Hf2BiNaO6 [Imm2, no. 44], under uniaxial strain of -1% in the [001] direction; vdW-DF3-opt1; volume 13.1 Å³ per atom
In3Nb2HfTi6 [Cmmm, no. 65], +2.4% (001) biaxial strain; r2SCAN; volume 19.1 Å³ per atom